First-principles data

We ran PBEsol on HSE06 geometries on a technetium dopant on an indium site in c-In2O3 (charge +2, spin 1, on the In site with 6 O at a mean 2.19 Å, about C2 symmetry, nucleus: Tc with 6 O at 1.90 to 2.13 Å, part of the defect and with the most spin) (remark: not checked against measurements) and found that its quadrupole coupling eQVzz/h of ⁹⁹Tc is 34.0 MHz.